## ordered Ba0.25Ca0.75O in Cmmm, orthorhombic, P = 4.5 GPa
r²SCAN-L results
computed minimum direct band gap: 2.923 eV

## PbGeSi4N8 in I-4, tetragonal
GFN1-xTB (tight binding) results
computed minimum direct band gap: 2.441 eV

## HfRb2ClBr5 in I4mm, tetragonal
HSE06 results
computed minimum direct band gap: 4.427 eV

## NbHfSrNaO6 in F-43m, cubic, ε_biax = +1% in the (001) plane
PBE0@PBE results
computed minimum direct band gap: 5.048 eV

## ordered GaP0.5Sb0.5 in Pmc2_1, orthorhombic, at the lattice parameters of Al2PSb
r²SCAN+rVV10 results
computed minimum direct band gap: 0.452 eV

## Pt3SnS8 in C2/m, monoclinic, ε_biax = +1.2% in the (100) plane
HSE06 results
computed minimum direct band gap: 1.735 eV

## xenon in Im-3m, cubic
HSE06+D3 results
computed minimum direct band gap: 7.379 eV
energy relative to the face-centred cubic (fcc) structure: 4.55 meV atom⁻¹
experiment: Xe (fcc, Fm-3m): band gap = 9.3 eV

## C10H9ClN2O in P-1, triclinic
MS-B86bl results
computed minimum direct band gap: 3.388 eV

## SrHfTeO6 in P312
PBE0 results
computed minimum direct band gap: 5.576 eV

## ordered Cd0.25Hg0.75Te in Pmn2_1, orthorhombic, ε_biax = -1.5% in the (001) plane
M06-SX results
computed minimum direct band gap: 0.463 eV

## PbB2ZrO6 in R-3, rhombohedral
HSEsol results
computed minimum direct band gap: 5.469 eV
direction-averaged hole mass mh (harmonic mean): 1.634 mₑ

## Ga2CS in P-4m2, tetragonal
HSE06 results
computed minimum direct band gap: 2.575 eV
direction-averaged hole mass mh (harmonic mean): 0.336 mₑ